Relaxed structures from a DFT study of interstitial As at the 90° Shockley partial in Si (Fd-3m)

They can include metastable forms and reference structures, such as a clean host or a free molecule. Learned potentials proposed many of the starting structures, and made any amorphous part.

The defect in the dipole's cell (AsSi576, net moment 1 μB), relaxed in r2SCAN:
577
Lattice="18.8433 -18.9121 -0.0004 21.0148 18.9121 -0.0003 0 0 15.3992" pbc="T T T"
Si 16.455 -12.989 0.039
Si 23.084 -12.988 0.042
Si 18.67 -12.202 0.035
Si 25.257 -12.152 0.037
Si 11.933 -9.84 0.03
Si 7.476 -6.652 0.05
Si 9.707 -5.785 0.045
Si 31.8 -2.896 0.006
Si 32.954 6.678 0.042
Si 26.253 9.068 0.011
Si 21.786 9.854 0
Si 28.495 9.862 0.035
Si 15.177 12.155 0.02
Si 21.757 12.214 0.029
Si 17.348 12.994 0.024
Si 23.97 13.005 0.044
Si 21.007 -16.148 0.09
Si 16.551 -15.349 0.072
Si 9.697 -3.37 0.065
Si 5.071 -2.745 0.101
Si 31.52 -0.576 0.094
Si 28.292 2.814 0.094
Si 35.352 2.76 0.073
Si 8.645 2.898 0.127
Si 30.693 3.405 0.061
Si 4.34 3.572 0.096
Si 30.725 5.818 0.052
Si 17.259 15.346 0.065
Si 23.874 15.363 0.08
Si 19.43 16.163 0.075
Si 37.958 -0.39 0.156
Si 2.485 0.407 0.174
Si 35.701 0.402 0.182
Si 27.791 0.503 0.211
Si 4.741 -0.389 0.25
Si 9.091 0.621 0.528
Si 11.358 0.628 1.425
Si 15.739 -0.398 1.697
Si 26.421 -3.592 1.848
Si 13.149 -3.473 1.825
Si 19.897 -3.544 1.839
Si 28.629 -2.873 1.846
Si 15.449 -2.743 1.824
Si 22.133 -2.736 1.838
Si 22.36 -0.38 1.808
Si 17.999 0.392 1.767
Si 24.599 0.425 1.788
Si 18.28 2.74 1.825
Si 11.774 2.909 1.785
Si 13.988 3.593 1.807
Si 20.513 3.55 1.847
Si 14.053 5.931 1.844
Si 15.29 -9.842 1.926
Si 21.944 -9.845 1.92
Si 28.519 -9.794 1.866
Si 17.522 -9.058 1.917
Si 24.14 -9.039 1.913
Si 30.731 -6.78 1.851
Si 17.556 -6.694 1.879
Si 24.156 -6.697 1.88
Si 32.906 -5.964 1.928
Si 13.086 -5.852 1.879
Si 19.789 -5.903 1.874
Si 26.362 -5.929 1.861
Si 24.93 2.777 1.878
Si 20.629 5.909 1.877
Si 16.26 6.696 1.868
Si 22.86 6.707 1.894
Si 9.685 6.801 1.861
Si 16.285 9.039 1.9
Si 22.899 9.069 1.922
Si 11.902 9.814 1.859
Si 18.48 9.851 1.913
Si 25.128 9.858 1.94
Si 18.446 12.205 1.944
Si 17.692 -16.141 2.003
Si 19.89 -15.348 2.006
Si 13.081 -13.023 1.97
Si 19.785 -12.993 1.965
Si 15.31 -12.215 1.958
Si 21.982 -12.199 1.961
Si 10.815 -9.018 1.958
Si 10.829 -6.615 1.959
Si 6.321 -5.882 1.98
Si 32.844 -3.623 1.967
Si 6.25 -3.511 2.013
Si 34.98 -2.752 1.98
Si 8.47 -2.646 2.025
Si 28.789 -0.557 1.959
Si 31.909 2.674 1.998
Si 5.439 2.771 2.03
Si 34.155 3.512 1.989
Si 27.188 3.622 1.977
Si 7.566 3.663 2.038
Si 7.507 5.995 1.968
Si 27.309 5.964 1.961
Si 29.593 6.65 1.97
Si 29.609 9.049 1.965
Si 25.108 12.227 1.964
Si 20.643 13.004 1.958
Si 20.541 15.36 1.994
Si 22.737 16.156 2.01
Si 1.415 -0.397 2.091
Si 34.53 -0.414 2.079
Si 39.023 0.412 2.073
Si 32.171 0.307 2.177
Si 5.81 0.424 2.198
Si 8.088 -0.309 2.386
Si 12.373 -0.305 3.42
Si 14.665 0.402 3.597
Si 12.026 -2.646 3.741
Si 19.054 -0.401 3.71
Si 25.593 -0.392 3.729
Si 21.295 0.414 3.736
Si 14.995 2.744 3.723
Si 10.772 3.759 3.735
Si 18.633 -9.846 3.846
Si 25.223 -9.827 3.841
Si 14.165 -9.05 3.847
Si 20.848 -9.053 3.84
Si 27.419 -9.055 3.796
Si 14.195 -6.669 3.809
Si 20.875 -6.696 3.806
Si 27.419 -6.737 3.784
Si 29.639 -6.069 3.777
Si 16.449 -5.905 3.799
Si 23.088 -5.893 3.801
Si 29.641 -3.768 3.759
Si 16.548 -3.542 3.757
Si 23.181 -3.539 3.773
Si 18.809 -2.754 3.762
Si 25.396 -2.748 3.764
Si 27.809 0.382 3.784
Si 28.332 2.707 3.841
Si 21.582 2.765 3.782
Si 17.217 3.532 3.753
Si 23.836 3.565 3.803
Si 17.326 5.886 3.786
Si 23.959 5.929 3.826
Si 10.779 6.064 3.773
Si 12.998 6.74 3.77
Si 19.538 6.697 3.804
Si 13.001 9.06 3.784
Si 19.575 9.055 3.832
Si 15.197 9.839 3.818
Si 21.788 9.853 3.849
Si 15.165 12.176 3.847
Si 21.008 -16.15 3.937
Si 16.543 -15.353 3.917
Si 16.449 -12.993 3.887
Si 23.082 -12.991 3.891
Si 18.666 -12.205 3.883
Si 25.254 -12.159 3.887
Si 11.926 -9.85 3.88
Si 7.477 -6.646 3.902
Si 9.708 -5.783 3.896
Si 9.699 -3.368 3.915
Si 31.758 -2.874 3.914
Si 5.074 -2.745 3.949
Si 35.341 2.755 3.92
Si 30.696 3.38 3.918
Si 4.34 3.569 3.944
Si 30.704 5.8 3.901
Si 26.198 6.741 3.876
Si 32.941 6.66 3.894
Si 26.242 9.103 3.883
Si 28.493 9.87 3.891
Si 21.76 12.213 3.877
Si 17.34 13.005 3.865
Si 23.973 13.004 3.894
Si 17.239 15.359 3.901
Si 23.879 15.362 3.926
Si 19.416 16.164 3.915
Si 37.91 -0.394 3.975
Si 2.492 0.406 4.017
Si 35.628 0.392 3.995
Si 8.647 2.899 3.975
Si 4.747 -0.39 4.097
Si 31.232 -0.6 4.23
Si 9.094 0.621 4.376
Si 11.36 0.629 5.274
Si 29.042 -0.617 5.411
Si 15.732 -0.397 5.554
Si 17.989 0.393 5.63
Si 11.774 2.91 5.634
Si 28.521 -9.801 5.717
Si 30.742 -6.799 5.705
Si 17.554 -6.695 5.73
Si 24.16 -6.697 5.728
Si 13.084 -5.854 5.73
Si 19.786 -5.904 5.727
Si 26.365 -5.93 5.706
Si 26.423 -3.592 5.684
Si 13.147 -3.474 5.676
Si 19.889 -3.546 5.696
Si 28.638 -2.91 5.661
Si 15.446 -2.743 5.676
Si 22.12 -2.738 5.698
Si 22.342 -0.384 5.671
Si 24.571 0.424 5.659
Si 18.273 2.741 5.682
Si 24.941 2.766 5.722
Si 13.989 3.591 5.654
Si 20.505 3.553 5.708
Si 14.054 5.927 5.688
Si 20.624 5.911 5.732
Si 16.26 6.694 5.709
Si 9.686 6.796 5.711
Si 16.287 9.036 5.731
Si 11.907 9.799 5.712
Si 17.691 -16.142 5.845
Si 13.086 -13.019 5.821
Si 19.784 -12.994 5.813
Si 15.314 -12.211 5.808
Si 21.982 -12.199 5.81
Si 15.291 -9.841 5.776
Si 21.944 -9.846 5.769
Si 17.522 -9.057 5.767
Si 10.813 -9.023 5.808
Si 24.14 -9.04 5.762
Si 10.827 -6.619 5.809
Si 32.917 -5.981 5.778
Si 6.321 -5.88 5.832
Si 32.857 -3.646 5.821
Si 34.99 -2.761 5.836
Si 27.239 3.526 5.765
Si 34.171 3.52 5.841
Si 27.321 5.899 5.78
Si 7.508 5.992 5.817
Si 29.59 6.636 5.821
Si 22.854 6.71 5.753
Si 29.608 9.04 5.815
Si 22.896 9.072 5.776
Si 18.48 9.851 5.755
Si 25.121 9.874 5.807
Si 18.448 12.205 5.781
Si 25.105 12.238 5.823
Si 20.644 13.004 5.801
Si 20.544 15.36 5.83
Si 19.889 -15.349 5.852
Si 6.251 -3.509 5.863
Si 8.471 -2.646 5.875
Si 1.409 -0.398 5.921
Si 39.012 0.409 5.888
Si 31.944 2.659 5.856
Si 5.439 2.77 5.879
Si 7.567 3.662 5.888
Si 22.739 16.155 5.852
Si 34.603 -0.415 5.963
Si 5.816 0.425 6.044
Si 32.306 0.304 6.09
Si 8.092 -0.309 6.234
Si 12.368 -0.304 7.273
Si 28.032 0.319 7.347
Si 25.735 -0.391 7.503
Si 14.658 0.405 7.452
Si 27.422 -9.055 7.645
Si 27.426 -6.736 7.63
Si 29.648 -6.07 7.621
Si 23.098 -5.887 7.649
Si 29.657 -3.768 7.59
Si 16.545 -3.541 7.609
Si 23.201 -3.531 7.62
Si 18.804 -2.753 7.616
Si 25.424 -2.738 7.602
Si 12.024 -2.646 7.592
Si 19.055 -0.401 7.569
Si 21.299 0.414 7.599
Si 14.989 2.749 7.577
Si 21.593 2.764 7.631
Si 17.21 3.537 7.606
Si 10.771 3.755 7.585
Si 17.32 5.893 7.636
Si 10.779 6.059 7.623
Si 13.001 6.725 7.618
Si 13.01 9.04 7.63
Si 16.457 -12.987 7.736
Si 23.083 -12.991 7.74
Si 18.672 -12.2 7.732
Si 25.255 -12.159 7.736
Si 11.929 -9.848 7.73
Si 18.638 -9.841 7.696
Si 25.225 -9.826 7.69
Si 14.168 -9.049 7.697
Si 20.853 -9.048 7.69
Si 14.196 -6.668 7.659
Si 20.883 -6.69 7.655
Si 16.449 -5.904 7.65
Si 9.706 -5.785 7.746
Si 28.39 2.664 7.651
Si 23.853 3.56 7.651
Si 23.963 5.922 7.675
Si 19.533 6.699 7.657
Si 26.216 6.695 7.707
Si 32.949 6.664 7.744
Si 19.571 9.057 7.681
Si 26.251 9.073 7.723
Si 15.209 9.81 7.659
Si 21.784 9.855 7.701
Si 28.494 9.863 7.74
Si 15.19 12.138 7.677
Si 21.757 12.214 7.725
Si 17.355 12.991 7.709
Si 23.969 13.01 7.748
Si 17.269 15.344 7.739
Si 21.008 -16.149 7.783
Si 16.558 -15.346 7.766
Si 7.476 -6.651 7.752
Si 9.696 -3.37 7.766
Si 31.789 -2.906 7.768
Si 5.073 -2.744 7.797
Si 37.973 -0.393 7.822
Si 35.724 0.404 7.84
Si 35.363 2.759 7.77
Si 8.644 2.897 7.826
Si 30.729 3.379 7.763
Si 4.34 3.569 7.792
Si 30.717 5.797 7.75
Si 23.876 15.366 7.776
Si 19.44 16.16 7.759
Si 4.746 -0.389 7.938
Si 2.493 0.407 7.851
Si 31.333 -0.621 8.101
Si 9.088 0.62 8.229
Si 29.087 -0.615 9.14
Si 11.354 0.628 9.127
Si 15.731 -0.397 9.405
Si 30.759 -6.825 9.536
Si 26.455 -3.583 9.523
Si 13.146 -3.474 9.527
Si 19.899 -3.541 9.542
Si 28.679 -2.905 9.497
Si 15.445 -2.742 9.527
Si 22.134 -2.733 9.539
Si 22.416 -0.384 9.497
Si 17.988 0.396 9.482
Si 24.685 0.408 9.461
Si 18.275 2.744 9.53
Si 11.771 2.909 9.487
Si 13.984 3.595 9.51
Si 14.05 5.933 9.547
Si 15.296 -9.836 9.626
Si 21.95 -9.841 9.619
Si 28.522 -9.803 9.566
Si 17.527 -9.053 9.616
Si 24.146 -9.035 9.611
Si 17.56 -6.691 9.579
Si 24.17 -6.69 9.575
Si 32.948 -6.043 9.606
Si 13.084 -5.854 9.58
Si 19.792 -5.9 9.575
Si 26.378 -5.923 9.552
Si 32.929 -3.727 9.623
Si 24.974 2.755 9.562
Si 27.279 3.482 9.596
Si 20.51 3.554 9.555
Si 20.625 5.913 9.581
Si 27.339 5.866 9.618
Si 16.257 6.696 9.565
Si 22.858 6.707 9.601
Si 9.684 6.794 9.561
Si 16.285 9.037 9.59
Si 22.896 9.07 9.625
Si 11.913 9.779 9.553
Si 18.48 9.847 9.608
Si 25.127 9.857 9.648
Si 18.452 12.198 9.633
Si 17.703 -16.137 9.696
Si 19.898 -15.344 9.702
Si 13.097 -13.013 9.671
Si 19.79 -12.989 9.663
Si 15.323 -12.206 9.657
Si 21.987 -12.195 9.659
Si 10.814 -9.024 9.658
Si 10.826 -6.619 9.659
Si 6.318 -5.881 9.681
Si 6.246 -3.509 9.713
Si 35.031 -2.779 9.671
Si 8.466 -2.647 9.726
Si 39.063 0.419 9.733
Si 31.975 2.654 9.706
Si 5.435 2.77 9.729
Si 34.192 3.527 9.691
Si 7.564 3.66 9.738
Si 7.506 5.991 9.667
Si 29.6 6.629 9.669
Si 29.61 9.035 9.664
Si 25.106 12.227 9.669
Si 20.646 13.002 9.653
Si 20.551 15.357 9.682
Si 22.743 16.158 9.704
Si 1.44 -0.394 9.77
Si 34.707 -0.422 9.779
Si 32.453 0.311 9.88
Si 5.802 0.423 9.896
Si 8.082 -0.31 10.086
Si 12.366 -0.305 11.123
Si 28.081 0.329 11.11
Si 14.656 0.404 11.302
Si 29.667 -6.105 11.449
Si 29.722 -3.814 11.403
Si 25.432 -2.738 11.433
Si 12.022 -2.647 11.442
Si 19.08 -0.4 11.406
Si 25.787 -0.4 11.354
Si 21.338 0.408 11.423
Si 14.99 2.747 11.426
Si 10.769 3.758 11.437
Si 18.642 -9.837 11.546
Si 25.227 -9.825 11.54
Si 27.423 -9.052 11.494
Si 14.171 -9.045 11.547
Si 20.857 -9.045 11.539
Si 14.199 -6.665 11.508
Si 20.888 -6.687 11.503
Si 27.433 -6.733 11.477
Si 16.453 -5.901 11.499
Si 23.104 -5.884 11.496
Si 16.551 -3.539 11.457
Si 23.207 -3.527 11.462
Si 18.813 -2.751 11.462
Si 28.422 2.655 11.518
Si 21.604 2.761 11.473
Si 17.211 3.538 11.456
Si 23.866 3.549 11.488
Si 17.321 5.894 11.489
Si 23.97 5.913 11.519
Si 10.777 6.063 11.476
Si 12.996 6.741 11.478
Si 19.534 6.7 11.507
Si 26.227 6.676 11.546
Si 13.002 9.061 11.496
Si 19.571 9.058 11.534
Si 15.206 9.816 11.521
Si 15.187 12.144 11.549
Si 21.007 -16.148 11.638
Si 16.567 -15.341 11.617
Si 16.463 -12.982 11.587
Si 23.083 -12.99 11.592
Si 18.677 -12.196 11.583
Si 25.255 -12.158 11.586
Si 11.932 -9.846 11.579
Si 7.474 -6.652 11.6
Si 9.705 -5.786 11.596
Si 9.694 -3.37 11.615
Si 31.895 -3.025 11.562
Si 35.375 2.766 11.623
Si 30.753 3.376 11.615
Si 4.339 3.57 11.645
Si 30.73 5.794 11.598
Si 32.957 6.669 11.594
Si 26.255 9.059 11.566
Si 21.784 9.855 11.551
Si 28.494 9.862 11.586
Si 21.756 12.215 11.579
Si 17.359 12.983 11.562
Si 23.969 13.006 11.595
Si 17.278 15.33 11.592
Si 23.874 15.365 11.628
Si 19.445 16.159 11.611
Si 5.07 -2.744 11.65
Si 38.025 -0.388 11.657
Si 2.485 0.407 11.72
Si 35.805 0.418 11.657
Si 8.643 2.899 11.676
Si 31.608 -0.733 11.8
Si 4.74 -0.389 11.799
Si 9.085 0.621 12.078
Si 29.389 -0.855 12.566
Si 11.352 0.628 12.976
Si 15.738 -0.397 13.248
Si 28.696 -2.958 13.291
Si 22.426 -0.386 13.341
Si 17.999 0.394 13.318
Si 24.697 0.408 13.298
Si 11.771 2.909 13.336
Si 28.521 -9.794 13.419
Si 30.74 -6.774 13.419
Si 17.562 -6.688 13.428
Si 24.173 -6.686 13.424
Si 13.085 -5.853 13.428
Si 19.795 -5.898 13.423
Si 26.381 -5.911 13.399
Si 26.455 -3.568 13.355
Si 13.147 -3.474 13.375
Si 19.905 -3.54 13.39
Si 15.447 -2.742 13.375
Si 22.144 -2.734 13.386
Si 18.28 2.743 13.376
Si 24.968 2.755 13.412
Si 13.985 3.594 13.358
Si 20.514 3.551 13.396
Si 14.051 5.932 13.395
Si 20.629 5.91 13.427
Si 16.257 6.699 13.418
Si 22.861 6.705 13.444
Si 9.685 6.801 13.412
Si 16.284 9.041 13.45
Si 11.903 9.818 13.422
Si 13.103 -13.004 13.522
Si 19.788 -12.99 13.515
Si 15.326 -12.2 13.508
Si 21.985 -12.195 13.511
Si 15.299 -9.831 13.476
Si 21.95 -9.84 13.469
Si 10.814 -9.023 13.506
Si 17.53 -9.05 13.466
Si 24.147 -9.032 13.46
Si 10.827 -6.619 13.508
Si 32.943 -6.024 13.485
Si 6.319 -5.882 13.53
Si 32.92 -3.707 13.52
Si 35.041 -2.789 13.523
Si 27.267 3.47 13.452
Si 34.184 3.538 13.539
Si 27.344 5.857 13.468
Si 7.507 5.995 13.518
Si 29.602 6.631 13.514
Si 29.609 9.036 13.509
Si 22.898 9.068 13.472
Si 18.479 9.85 13.463
Si 25.128 9.856 13.489
Si 18.447 12.203 13.494
Si 25.106 12.226 13.515
Si 20.643 13.005 13.508
Si 20.543 15.361 13.542
Si 17.696 -16.139 13.554
Si 19.893 -15.346 13.556
Si 6.247 -3.51 13.564
Si 8.467 -2.647 13.576
Si 1.417 -0.395 13.64
Si 34.828 -0.428 13.589
Si 32.63 0.32 13.628
Si 39.026 0.413 13.619
Si 31.969 2.642 13.559
Si 5.437 2.771 13.581
Si 7.565 3.663 13.589
Si 22.738 16.157 13.56
Si 5.806 0.424 13.749
Si 8.084 -0.31 13.937
As 29.735 0.495 14.361
Si 12.37 -0.305 14.97
Si 14.663 0.404 15.147
Si 19.076 -0.401 15.248
Si 27.425 -9.038 15.345
Si 27.427 -6.714 15.332
Si 29.637 -6.003 15.332
Si 16.454 -5.901 15.347
Si 23.097 -5.892 15.346
Si 29.644 -3.68 15.306
Si 16.552 -3.539 15.305
Si 23.205 -3.537 15.314
Si 18.813 -2.752 15.308
Si 25.435 -2.764 15.3
Si 12.025 -2.646 15.291
Si 25.656 -0.417 15.258
Si 21.329 0.41 15.263
Si 14.993 2.746 15.274
Si 21.599 2.761 15.319
Si 17.215 3.536 15.303
Si 23.857 3.556 15.335
Si 10.771 3.758 15.286
Si 17.323 5.892 15.338
Si 10.778 6.063 15.324
Si 12.997 6.737 15.324
Si 13.003 9.057 15.341
Si 18.637 -9.842 15.396
Si 25.228 -9.817 15.39
Si 14.171 -9.043 15.396
Si 20.852 -9.05 15.389
Si 14.2 -6.664 15.358
Si 20.883 -6.692 15.353
Si 23.968 5.919 15.367
Si 19.537 6.698 15.355
Si 26.222 6.69 15.39
Si 19.573 9.057 15.384
Si 15.203 9.824 15.381
